Computed values

In the lab, Pd2Si (P-62m) shows a formation enthalpy of -240.2 kJ/mol, or -0.8297 eV/atom. We ran r2SCAN meta-GGA on Pd2Si [P-62m] and found that its formation energy from the elements is -0.69 eV per atom.
When ordered CdS0.25Se0.75 [No. 31] is calculated with r2SCAN meta-GGA, the formation energy from the elements is -0.78 eV per atom.
When B2 nickel monoaluminide (+1% uniaxial strain along [110]) is calculated with PET-MAD-S 1.6 (machine-learned potential) (remark: without LO-TO splitting), the highest optical phonon frequency at Γ is 306 cm-1.
We ran DFT-LDA on Hf2WAu [P4/mmm] and found that its compression modulus is 185 GPa.
We ran ωB97X on sulfurous anhydride (SO2) [No. 46] and found that its calculated lowest direct band-gap energy E_dir is 10.30 eV.
We ran HSE06+BSE on double perovskite Ba2ScSbO6 (+2.25% biaxial strain in the (001) plane, other dimensions held) and found that its binding energy Eb of the lowest-energy direct exciton is 0.482 eV and its refractive index at 589 nm including excitonic effects is 2.167.
We ran r2SCAN meta-GGA on Cr7Ge [No. 200] (+1% biaxial strain in the (001) plane, other dimensions held) and found that its density of states within about 0.2 eV of the Fermi energy is 0.771 states/eV per atom, its E_strained − E_unstrained is 4.492 meV per atom and its avg. in-plane stress (+ = tension) is 5.981 GPa.
When Y3RhAl3Sn2 [No. 189] is calculated with MACE-MPA-0 (machine-learned potential), the volume is 22.0 Å3/atom.
When Cs2SbOCl5 [I4mm] is calculated with DFT (PBEsol) (remark: without LO-TO splitting), the highest optical phonon frequency at Γ is 756 cm-1.
We ran MVS on Mg2ScSn [No. 123] and found that its density of states within about 0.2 eV of the Fermi energy is 0.331 states/eV per atom and its mean Fermi speed is 7.109 10⁵ m/s.
We ran r2SCAN+D3(BJ) on Mo2W2Se7S [No. 8] (-1% uniaxial strain along [001]) (remark: without LO-TO splitting) and found that its highest optical phonon frequency at Γ is 414 cm-1.
When ordered GeSe0.5S0.5 [No. 26] is calculated with r2SCAN-L (remark: doubtful: it includes the strain energy of another functional's geometry), the energy of mixing ΔE_mix (reference states: GeSe and GeS, both in space group Pnma) is 5.837 meV per atom.